- InGaZnO4 in non-crystalline form, one Ar atom, at one cell's bottleneck, in a ring of 1 Ga, 2 In, 2 Zn and 5 O atoms, centred 1.79 Å from the nearest atom of the undisturbed glass, closest contact Ar to In 2.54 Å: r²SCAN+rVV10 (remark: a learned potential made the glass; bonds of the glass change; one of the path's saddles is unconfirmed, so the barrier may be too low; a lower path may be missing) distance covered in the barrier-crossing hop 1.8 Å, maximum net host-atom displacement Δr_max for the jump 2.6 Å, activation energy for that single hop out of the shallower well (coarser computational settings) 0.73 eV, E_TS − E(deeper site) for that single hop at coarser settings 1.60 eV
- amorphous Nb2O5, one H2O molecule, at one cell's bottleneck, in a ring of 5 Nb and 5 O atoms, centred 1.65 Å from the nearest atom of the undisturbed glass, closest contact H to O 2.17 Å: r²SCAN+rVV10 (remark: a learned potential made the glass; bonds of the glass change; for the intact gas, which may also react with the glass; one of the path's saddles is unconfirmed, so the barrier may be too low; a lower path may be missing) distance covered in the barrier-crossing hop 2.7 Å, maximum net host-atom displacement Δr_max for the jump 1.3 Å, activation energy for that single hop out of the shallower well (coarser computational settings) 0.51 eV, E_TS − E(deeper site) for that single hop at coarser settings 1.09 eV
- TiSi2O6 in non-crystalline form, one N2 molecule, at one cell's bottleneck, in a ring of 2 Ti, 4 Si and 6 O atoms, centred 2.24 Å from the nearest atom of the undisturbed glass, closest contact N to O 2.55 Å: r²SCAN+rVV10 (remark: a learned potential made the glass; bonds of the glass change) distance covered in the barrier-crossing hop 7.2 Å, maximum net host-atom displacement Δr_max for the jump 0.1 Å, activation energy for that single hop out of the shallower well (coarser computational settings) 1.18 eV, E_TS − E(deeper site) for that single hop at coarser settings 1.20 eV